amorphous HfO2 with 6.7 OH per nm², butyltrihydroxysilane adsorbed, 1.19 nm² cell; r²SCAN+rVV10 (remark: not checked against measurements; one patch of a glass that a learned potential made); ΔE_ads for the molecularly adsorbed state (negative = stable) -1.96 eV
amorphous Si3N4 with 4.3 NH2 and 4.3 NH per nm², tetrakis(dimethylamido)hafnium adsorbed on a full inhibitor layer of 2,2,6,6-tetramethyl-3,5-heptanedione (enol) (bound by Hthd + NH2* → C11H19O2* + NH3; 1.7 per nm²), 1.16 nm² cell; HSE06-D3(BJ)//r²SCAN+rVV10 (remark: not checked against measurements; one patch of a glass that a learned potential made; the slab has a lower form); ΔE_ads for the molecularly adsorbed state (negative = stable) -0.69 eV
Cu2O(100) with 5.6 bridging OH per nm² (a model of copper's native oxide), H2 adsorbed on a full inhibitor layer of ethanol (bound by EtOH + OH* → C2H5O* + H2O; 5.6 per nm²), 1.43 nm² cell; rev-vdW-DF2//r²SCAN+rVV10 (remark: r2SCAN+rVV10 missed its lab check on layers' densities and losses); ΔE_ads for the molecularly adsorbed state (negative = stable) -0.04 eV
amorphous MoO3 with an OH density of 4.1 nm⁻², as a model of native Mo oxide, H2 adsorbed, 1.46 nm² surface unit cell; optB88-vdW//r²SCAN+rVV10 (remark: not checked against measurements; one patch of a glass that a learned potential made); ΔE_ads for the molecularly adsorbed state (negative = stable) -0.14 eV
amorphous TiO2 with 4.1×10¹⁴ OH/cm², tetrakis(dimethylamido)titanium adsorbed on a full inhibitor layer of (dimethylamino)trimethylsilane (bound by SiMe3(NMe2) + H* → SiC3H9* + C2H7N; 3.4 per nm²), 1.46 nm² surface unit cell; rev-vdW-DF2//r²SCAN+rVV10 (remark: not checked against measurements; one patch of a glass that a learned potential made); ΔE_ads for the molecularly adsorbed state (negative = stable) -0.59 eV
clean (110) facet of Mo, H2 adsorbed on a full inhibitor layer of benzaldehyde (bound by benzaldehyde → C7H5O* + ½ H2; 2.0 per nm²), 1.54 nm² surface unit cell; optB88-vdW//r²SCAN+rVV10 (remark: r2SCAN+rVV10 missed its lab check on layers' densities and losses); ΔE_ads for the molecularly adsorbed state (negative = stable) -0.16 eV
clean (110) facet of W, ZrCl4 adsorbed on a full inhibitor layer of aniline (bound by aniline → C6H6N* + ½ H2; 2.0 per nm²), 1.48 nm² surface unit cell; rev-vdW-DF2//r²SCAN+rVV10 (remark: not checked against measurements; the reference layer relaxed to a lower form); ΔE_ads for the molecularly adsorbed state (negative = stable) -2.06 eV
silicon (100) surface, 2×1 dimer reconstruction, with one chlorine atom on each dimer atom, aniline adsorbed, 1.18 nm² surface unit cell; r²SCAN+rVV10 (remark: not checked against measurements); ΔE_ads for the molecularly adsorbed state (negative = stable) -0.39 eV